{"formula": "ZrAu", "sg": "P4/nmm", "case": "(101) surface, 12.2 Å film", "xc": "DFT (LDA)", "work function [eV]": 4.78}
{"formula": "monoclinic Ba6O5F", "sg": "C2/m, #12", "case": "(010)-oriented surface, 17.4 Å film", "xc": "vdW-DF3-opt2", "work function [eV]": 2.57}